DFT results

According to HSE06 ΔSCF on r2SCAN+rVV10 geometries, a surface O atom (bonded to H and 2 La, and to Al of the adsorbate; 0.2 Å above the adsorbate-free surface's top heavy atom) beside the adsorbed product of the step O-H* + AlCl3 → O-AlCl2* + HCl on hydroxylated (0001) surface of hexagonal La2O3 with 10.0 OH groups per nm² (coverage 0.83 per nm²) (remark: its lab check passed, but had no case like this; one of several forms of this termination; the surface is metastable, as it has a lower form; the product may have lower forms; a little less sure, as it converged slowly) has a core-level O 1s binding energy (from the vacuum level of the adsorbate-free surface, calibrated to one measured line) of 535.80 eV.

At the HSE06 ΔSCF on r2SCAN+rVV10 geometries level, a surface O atom (bonded to 2 H and Hf; donating an H bond to O; 0.1 Å above the adsorbate-free surface's top heavy atom) beside reacted 2,2,6,6-tetramethyl-3,5-heptanedione (enol) (split into C11H19O2 (on Hf) and H (on O)) on OH-terminated m-HfO2(-111) (terminal OH: 2.3 nm⁻², bridging OH: 2.3 nm⁻²) (coverage 0.57 per nm²) (remark: its lab check passed, but had no case like this; other products may be lower) shows a core-level O 1s binding energy (from the vacuum level of the adsorbate-free surface, calibrated to one measured line) of 539.28 eV and a core-level O 1s binding-energy shift (relative to the substrate's own line) of 4.08 eV.

According to PBEsol ΔSCF on r2SCAN+rVV10 geometries, a surface O atom (bonded to Si, and to Ge of the adsorbate; 0.3 Å below the adsorbate-free surface's top heavy atom) beside the adsorbed product of the step O-GeCl3* + Sb(SiMe3)3 → O-GeCl2(Sb(SiMe3)2)* + SiMe3Cl (earlier: GeCl4 binds at O-H and loses Cl as HCl) on (101)-oriented α-cristobalite SiO2 with a single-silanol surface concentration of 4.9 × 10¹⁴ cm⁻² (coverage 0.61 per nm²) (remark: its lab check passed, but had no case like this; the product may have lower forms; less sure, as electrons probably drifted into a level that the hole pulls down) has a core-level O 1s binding energy (from the vacuum level of the adsorbate-free surface, calibrated to one measured line) of 537.34 eV and a core-level O 1s binding-energy shift (relative to the substrate's own line) of -0.61 eV.

At the PBEsol ΔSCF on r2SCAN+rVV10 geometries level, a surface O atom (bonded to H and Zn, and to Al of the adsorbate; 0.7 Å above the adsorbate-free surface's top heavy atom) beside reacted AlEt3 (split into C4H10Al (on O) and C2H5 (on Zn)) on hydroxylated wurtzite ZnO(0001), with 5.6 bridging OH per nm² (coverage 0.92 per nm²) (remark: its lab check passed, but had no case like this; the slab has an unscreened polarization field; the slab's own field lowers the top's lines by roughly 0.2 eV against the substrate's; other products may be lower) shows a core-level O 1s binding energy (from the vacuum level of the adsorbate-free surface, calibrated to one measured line) of 535.40 eV and a core-level O 1s binding-energy shift (relative to the substrate's own line) of 1.88 eV.

At the PBEsol ΔSCF on r2SCAN+rVV10 geometries level, a surface O atom (bonded to 2 Al, and to B of the adsorbate; 0.2 Å above the adsorbate-free surface's top heavy atom; one of 2 alike) beside reacted BCl3 (split into BCl2 (on Al and O) and Cl (on Al)) on clean surface of Al2O3 in the amorphous phase (coverage 0.90 per nm²) (remark: its lab check passed, but had no case like this; one small patch, and a learned potential made the glass; other products may be lower) shows a core-level O 1s binding energy (from the vacuum level of the adsorbate-free surface, calibrated to one measured line) of 538.11 eV and a core-level O 1s binding-energy shift (relative to the substrate's own line) of 1.22 eV.

At the HSE06 ΔSCF on r2SCAN+rVV10 geometries level, a surface O atom (bonded to Ti, and to Ti of the adsorbate; level with the adsorbate-free surface's top heavy atom) beside the adsorbed product of the step O-H* + TiF4 → O-TiF3* + HF on TiO2(001) (anatase, hydroxylated, terminal OH at 4.7 nm⁻²) (coverage 0.78 per nm²) (remark: its lab check passed, but had no case like this; the real surface's full reconstruction is left out; the product may have lower forms) shows a core-level O 1s binding energy (from the vacuum level of the adsorbate-free surface, calibrated to one measured line) of 535.82 eV and a core-level O 1s binding-energy shift (relative to the substrate's own line) of 0.06 eV.

According to PBEsol ΔSCF on r2SCAN+rVV10 geometries, an O atom (in C12H10Co2O6; bonded to C, and to Zr of the surface; O-C 1.15 Å, O-surface Zr 2.55 Å) of reacted dicobalt hexacarbonyl tert-butylacetylene (rearranged) on bare, unpassivated (-111) surface of the monoclinic polymorph of ZrO2 (coverage 0.75 per nm²) (remark: its lab check passed, but had no case like this; other products may be lower; less sure, as electrons probably drifted into a level that the hole pulls down) has a core-level O 1s binding energy (from the vacuum level of the adsorbate-free surface, calibrated to one measured line) of 539.33 eV and a core-level O 1s binding-energy shift (relative to the substrate's own line) of 3.99 eV.

At the r2SCAN ΔSCF on r2SCAN+rVV10 geometries level, a surface O atom (bonded to Ga, and to W of the adsorbate; 0.1 Å below the adsorbate-free surface's top heavy atom) beside the adsorbed product of the step O-H* + WF6 → O-WF5* + HF on (OH + H)/GaAs(110) (one Ga-OH bond per top Ga, one As-H bond per top As) (coverage 0.74 per nm²) (remark: its lab check passed, but had no case like this; the surface is metastable, as it has a lower form; the product may have lower forms; less sure, as electrons probably drifted into a level that the hole pulls down) shows a core-level O 1s binding energy (from the vacuum level of the adsorbate-free surface, calibrated to one measured line) of 536.46 eV.

According to r2SCAN ΔSCF on r2SCAN+rVV10 geometries, an O atom (bonded to C, and to Cu of the surface) of intact adsorbed acetic acid on bare (100)-oriented copper surface (coverage 0.99 per nm²) has a core-level O 1s binding energy (from the Fermi level, calibrated to one measured line) of 532.36 eV.

According to r2SCAN ΔSCF on r2SCAN+rVV10 geometries, a surface O atom (bonded to Si, and to Zr of the adsorbate; accepting an H bond from N; level with the adsorbate-free surface's top heavy atom) beside intact adsorbed ZrCl4 on β-Si3N4(0001) slab terminated by 6.0 OH and 6.0 NH per square nanometer of surface (coverage 0.67 per nm²) (remark: its lab check passed, but had no case like this; the surface is metastable, as it has a lower form; a bond of the surface opens) has a core-level O 1s binding energy (from the vacuum level of the adsorbate-free surface, calibrated to one measured line) of 536.92 eV.

According to r2SCAN ΔSCF on r2SCAN+rVV10 geometries, an O atom (bonded to C and Ir; one of 3 alike) of intact adsorbed Ir(acac)3 on bare (111)-oriented iridium surface (coverage 0.63 per nm²) (remark: its lab check passed, but had no case like this; a charge-transfer final state, so the main line may lie higher) has a core-level O 1s binding energy (from the Fermi level, calibrated to one measured line) of 531.92 eV.

According to PBEsol ΔSCF on r2SCAN geometries, an O atom (bonded to 1 H at 0.99 Å and 3 Hf at 2.23 to 2.66 Å; bonded to the added H; 2.8 Å into the amorphous HfO2 from the electrode's outer plane) at H on O's site (1.9 Å into the amorphous HfO2 from the electrode's outer plane) in a stack of amorphous HfO2 layer contacted on both sides by Pt(111) (remark: atoms' shifts narrowly missed their lab check; one small model of the interface; the stack has a lower, rebuilt form; includes a wider rearrangement of the stack; atoms move off their sites; the oxide's binding energies are probably too high) has a core-level O 1s binding energy (from the Fermi level, calibrated to one measured line) of 530.65 eV.

At the HSE06 ΔSCF on r2SCAN+rVV10 geometries level, a surface O atom (bonded to H and Ta, and to Ti of the adsorbate; donating an H bond to O; 1.1 Å below the adsorbate-free surface's top heavy atom) beside the adsorbed product of the step O-H* + Ti(OiPr)4 → O-Ti(OiPr)3* + iPrOH on amorphous Ta2O5 with 4.7 OH per nm² (coverage 0.79 per nm²) (remark: its lab check passed, but had no case like this; one small patch, and a learned potential made the glass; the surface is metastable, as it has a lower form; the product may have lower forms) shows a core-level O 1s binding energy (from the vacuum level of the adsorbate-free surface, calibrated to one measured line) of 536.04 eV and a core-level O 1s binding-energy shift (relative to the substrate's own line) of 0.72 eV.